First-principles data

When the point defect Mnᵢ in diamond-cubic germanium (Fd3̄m) (at the measured lattice, charge +1, spin 2, about C3v symmetry, nucleus: Ge with 4 Ge at 2.44 to 2.45 Å, 6.32 Å from the atom with the most spin, mean of 6 alike) is calculated with HSE06 hybrid DFT (remark: the isotropic part lacks core polarization), the isotropic ⁷³Ge hyperfine coupling a is 1.41 MHz and the axial ⁷³Ge hyperfine coupling b (A∥ = a + 2b) is -0.04 MHz.